DFT results

r2SCAN+U predicts that Fe15O16 [C2/m] has a volume of 10.6 Å³/atom.